{"compound": "Cr3Si-type Nb3Pt", "method": "r²SCAN", "formation energy from the elements [eV atom⁻¹]": -0.46}